Simulation summary

- Co2Si in Fm-3m: DFT (PBEsol) N(E) within ~0.2 eV of EF 1.469 states/eV per atom, mean Fermi velocity ⟨vF⟩ 2.964 10⁵ m/s, spin polarisation of the electronic states near the Fermi level -30.29 %, VRH shear modulus G 44.39 GPa, E_VRH 124.2 GPa, largest on-site spin moment 0.216 μB [experiment: Co2Si (Pnma): Young's modulus 150 GPa]
- NiCrF5 in C2/c: HSEsol net magnetization 0.7 μB per atom
- InAl6P7 in R3m, -2% uniaxial strain along [11-20]: SevenNet-l3i5 (machine-learned potential) E_strained − E_unstrained 2.882 meV atom⁻¹, σ (uniaxial, tension positive) -2.145 GPa
- Al2Ga3As5 in Imm2: evGW0@r2SCAN (remark: doubtful: differences from other cells or methods may come from unequal k-meshes, smearings or other settings) calculated smallest valence-to-conduction band gap at the same k-point 1.921 eV [experiment: Al0.40Ga0.60As (alloy, F-43m): band gap 1.92 eV (film, 296 K, band-edge photoluminescence peak energy, composition by AES)]
- Ca2TeF2 in P-3m1, -1.5% (11-20) biaxial strain, out-of-plane dimension fixed: DFT-LDA (remark: doubtful) reciprocal of the direction-averaged inverse hole effective mass 0.549 m₀
- Fe8Ag in I4/mmm, biaxial ε∥ = -1.2%, (001) plane: r2SCAN meta-GGA net magnetization 2.4 μB per atom
- Ni3Ag in Pm-3m: PET-OMat-S (machine-learned potential) atomic volume 12 A^3/atom
- CoPt2Ni3 in Pmmm, at a pressure of 4 GPa: r2SCAN meta-GGA (remark: doubtful: two programs disagree under PBEsol) net magnetization 0.9 μB per atom